First-principles data

Within r2SCAN+rVV10, RhAu3Sb2 (P21/c) is found to have a crystal density of 13.00 g/cc, a formation energy with respect to competing phases of 137 meV/atom, an atomisation energy per atom of 3.93 eV atom⁻¹ and a total density of states (TDOS) at EF of 0.35 per eV per atom.

Nb6C (P-1) (no spin) was studied in DFT (r2SCAN), where its crystal density equals 8.19 g/cc, its atomisation energy per atom equals 6.82 eV atom⁻¹ and its total density of states (TDOS) at EF equals 0.83 per eV per atom.

ThFe2GeC (#194) was studied in DFT (r2SCAN), where its crystal density equals 8.80 g/cc, its formation energy with respect to competing phases equals 167 meV/atom, its atomisation energy per atom equals 5.56 eV atom⁻¹ and its total density of states (TDOS) at EF equals 0.56 per eV per atom.

Within DFT (r2SCAN), LuFeC (#131) is found to have a crystal density of 9.05 g/cc, a formation energy with respect to competing phases of 34 meV/atom, an atomisation energy per atom of 5.84 eV atom⁻¹ and a total density of states (TDOS) at EF of 0.34 per eV per atom.

Within r2SCAN+rVV10, PtSnO4(CO2) (#186) is found to have a crystal density of 5.83 g/cc, a formation energy with respect to competing phases of 152 meV/atom and an atomisation energy per atom of 5.01 eV atom⁻¹.

ordered In0.5Al1.5O3 (#29) was studied in DFT (r2SCAN), where its crystal density equals 4.68 g/cc, its formation energy with respect to competing phases equals 45 meV/atom and its atomisation energy per atom equals 5.92 eV atom⁻¹.

Within DFT (r2SCAN), SrNb2 (#51) is found to have a crystal density of 5.07 g/cc, a formation energy with respect to competing phases of 50 meV/atom, an atomisation energy per atom of 4.84 eV atom⁻¹ and a total density of states (TDOS) at EF of 1.13 per eV per atom.

Ga2WN4 (#31) was studied in DFT (r2SCAN), where its crystal density equals 6.60 g/cc, its formation energy with respect to competing phases equals 194 meV/atom and its atomisation energy per atom equals 5.07 eV atom⁻¹.

Within r2SCAN+rVV10, B8 magnesium telluride is found to have a crystal density of 4.62 g/cc, a formation energy with respect to competing phases of 304 meV/atom, an atomisation energy per atom of 2.89 eV atom⁻¹ and a total density of states (TDOS) at EF of 0.23 per eV per atom. Experimentally, MgTe (phase not stated) has a cohesive energy of 132 kcal/mol (four-coordinate structure). Experimentally, MgTe (wurtzite, P63mc) has a density of 3.85 g/cm³.

Ba3NiPd5 (#8) was studied in DFT (r2SCAN), where its crystal density equals 8.84 g/cc, its formation energy with respect to competing phases equals 57 meV/atom, its atomisation energy per atom equals 3.97 eV atom⁻¹ and its total density of states (TDOS) at EF equals 0.17 per eV per atom.

Li4TiMo12S16 (P-1) was studied in DFT (r2SCAN), where its crystal density equals 5.09 g/cc and its atomisation energy per atom equals 4.82 eV atom⁻¹.

Within DFT (r2SCAN), CdGa6GeAs8 (#44) is found to have a crystal density of 5.32 g/cc, a formation energy with respect to competing phases of 39 meV/atom, an atomisation energy per atom of 3.15 eV atom⁻¹ and a total density of states (TDOS) at EF of 0.02 per eV per atom.

CuFeO2 (P-1) was studied in r2SCAN+U, where its crystal density equals 4.82 g/cc. Experiment gives CuFeO2 (delafossite, R-3m) a density of 5.41 g/cm³.

Within DFT (r2SCAN), In2GeO2 (#63) is found to have a crystal density of 5.74 g/cc, a formation energy with respect to competing phases of 11 meV/atom and an atomisation energy per atom of 4.10 eV atom⁻¹.

PbSn6GeS8 (#146) was studied in r2SCAN+rVV10, where its crystal density equals 5.00 g/cc, its formation energy with respect to competing phases equals 64 meV/atom and its atomisation energy per atom equals 3.74 eV atom⁻¹.

Within r2SCAN+rVV10, CuCdSbSe3 (#9) is found to have a crystal density of 5.99 g/cc and an atomisation energy per atom of 3.07 eV atom⁻¹.

Within DFT (r2SCAN), PrZn3GaN4 (#11) (non-spin-polarized) is found to have a crystal density of 6.67 g/cc.

Within r2SCAN+U, Na6NiO4 (Cmc21) is found to have a crystal density of 3.03 g/cc and a formation energy with respect to competing phases of 22 meV/atom.

Within DFT (r2SCAN), CaMg5Zn3P6 (#157) is found to have a crystal density of 3.18 g/cc, a formation energy with respect to competing phases of 28 meV/atom and an atomisation energy per atom of 3.11 eV atom⁻¹.

W2MoN5 (#20) was studied in DFT (r2SCAN), where its crystal density equals 9.52 g/cc, its atomisation energy per atom equals 5.93 eV atom⁻¹ and its total density of states (TDOS) at EF equals 0.10 per eV per atom.

Within DFT (r2SCAN), DyZr3N2 (#14) is found to have a crystal density of 7.43 g/cc, a formation energy with respect to competing phases of 60 meV/atom and a total density of states (TDOS) at EF of 0.45 per eV per atom.

La2WO5(O2) (#2) was studied in r2SCAN+rVV10, where its crystal density equals 7.19 g/cc, its formation energy with respect to competing phases equals 57 meV/atom and its atomisation energy per atom equals 6.62 eV atom⁻¹.

Within DFT (r2SCAN), Hf4Zr3N (#139) is found to have a crystal density of 10.29 g/cc, a formation energy with respect to competing phases of 99 meV/atom, an atomisation energy per atom of 6.35 eV atom⁻¹ and a total density of states (TDOS) at EF of 1.04 per eV per atom.

Ta2NiO4Se2 (#38) was studied in r2SCAN+rVV10, where its crystal density equals 7.67 g/cc and its atomisation energy per atom equals 6.32 eV atom⁻¹.